Computed values

MACE-MPA-0 (machine-learned potential) run on GeSi₂C₂Sn (I-4m2, tetragonal) (remark: doubtful: it relaxed to a cell whose proportions differ from the given one's by over 8%) finished: bulk elastic modulus = 115 GPa
DFT-PBEsol run on In₄GaP₅ (R3m, rhombohedral) finished: bulk elastic modulus = 69 GPa